Q: What does r2SCAN+rVV10 give for Ti3AlN(100) on an As2Se3(010) substrate (remark: this method failed a lab check: work of separation)?
A: The work of separation is 2.53 J m-2.